Ta2AlW6Ti3 (space group Imm2) by GGA-PBEsol → density of states within about 0.4 eV of the Fermi level 0.928 states/eV per atom, shear modulus (Hill average) 78.09 GPa, Young's modulus (Hill average) 208.2 GPa, highest zone-centre vibration of the computed cell 308.7 cm⁻¹, energy of mixing from TaW2Ti and AlW2Ti in the Imm2 structure 27.50 meV/atom, Poisson's ratio (Hill average) 0.333
BAl3P3Sb (space group Pmm2) by SG4 → volume 19.6 Å³/atom
BaTiMnP2O (space group Pmmm) by r²SCAN → density of states within about 0.2 eV of the Fermi level 0.449 states/eV per atom, spin polarisation near the Fermi level 3.11 %, largest spin moment on one atom 3.490 μB
Zn2Si2Bi3Sb (space group #5) by SevenNet-l3i5 (machine-learned potential) → bulk modulus 37 GPa